First-principles data

With GGA-PBEsol, we obtain for cubic trisodium antimonide ([001] axis strained uniaxially by +0.5%) a min. optical phonon freq. at Γ (imag. as negative) of 85.50 cm⁻¹.
Calculations on LaCoZnGa2 (No. 119) with GGA-PBEsol yield a min. optical phonon freq. at Γ (imag. as negative) of 61.59 cm⁻¹.
Calculations on CuNbO3 (C2/m) (+2% biaxial strain in the (001) plane, other dimensions held) with MACE-MPA-0+D3(BJ) (machine-learned potential) yield a min. optical phonon freq. at Γ (imag. as negative) of 35.11 cm⁻¹.
Calculations on Sr2SeI2 (No. 164) with PET-OMAD-S+D3(BJ) (machine-learned potential) yield a min. optical phonon freq. at Γ (imag. as negative) of 49.50 cm⁻¹.
Calculations on HfTi4Mn (No. 12) with HSE yield a min. optical phonon freq. at Γ (imag. as negative) of 119.8 cm⁻¹.
With GGA-PBEsol, we obtain for Ru4CoAl5 (No. 123) a min. optical phonon freq. at Γ (imag. as negative) of 87.43 cm⁻¹, a phonon-limited basal-plane resistivity at 300 K of 8.261 μΩ-cm, a c-axis electron-phonon resistivity at 300 K of 14.07 μΩ-cm, an electron-phonon coupling constant λ of 0.307 and an electron mean free path at 300 K of 8.675 nm.
Calculations on Cs3RbAu2P2 (Pm) (+1.5% biaxial strain in the (001) plane) with GGA-PBEsol yield a min. optical phonon freq. at Γ (imag. as negative) of 26.67 cm⁻¹.
Calculations on Al4NPSb2 (No. 6) with MACE-MPA-0 (machine-learned potential) yield a min. optical phonon freq. at Γ (imag. as negative) of 62.08 cm⁻¹.
Calculations on Co2Al2Si (P-3m1) with HSE yield a min. optical phonon freq. at Γ (imag. as negative) of 240.6 cm⁻¹.
With GGA-PBEsol, we obtain for Sc2NO (R-3m) a min. optical phonon freq. at Γ (imag. as negative) of 238.7 cm⁻¹, a phonon-limited basal-plane resistivity at 300 K of 9.649 μΩ-cm, a c-axis electron-phonon resistivity at 300 K of 11.99 μΩ-cm, an electron-phonon coupling constant λ of 0.336 and an electron mean free path at 300 K of 10.97 nm.
Calculations on Ag3SeF2 (No. 71) with r²SCAN yield a min. optical phonon freq. at Γ (imag. as negative) of 26.74 cm⁻¹.
Calculations on LiCaP (No. 194) with MACE-MPA-0 (machine-learned potential) yield a min. optical phonon freq. at Γ (imag. as negative) of 63.47 cm⁻¹.
Calculations on Ag2CuAsSe4 (I-4) with GGA-PBEsol yield a min. optical phonon freq. at Γ (imag. as negative) of 12.05 cm⁻¹.
Calculations on RuAl3 (No. 223) with LDA yield a min. optical phonon freq. at Γ (imag. as negative) of 138.7 cm⁻¹.
With GGA-PBEsol, we obtain for LiNi2P2 (I4/mmm) (+1.5% biaxial strain in the (001) plane) a min. optical phonon freq. at Γ (imag. as negative) of 150.9 cm⁻¹.
With PET-MAD-S 1.6 (machine-learned potential), we obtain for VRuBi (No. 216) a min. optical phonon freq. at Γ (imag. as negative) of 180.7 cm⁻¹.